Computed values

wurtzite AlN co-doped with Zn (4.17% of cation sites) and Si (4.17% of cation sites) (stress-free, Al44Zn2Si2N48 SQS supercell, one configuration) was studied in LDA (remark: not checked against measurements), where its lattice parameter a equals 3.085 Å and its lattice constant c equals 4.952 Å.

polar orthorhombic (Pca21) HfO2 with Ti on 12.5% of the cation sites (stress-free, Hf28Ti4O64 SQS supercell, one configuration) was studied in PBEsol (remark: not checked against measurements), where its lattice parameter a equals 5.208 Å, its b lattice parameter equals 4.977 Å and its lattice constant c equals 5.014 Å.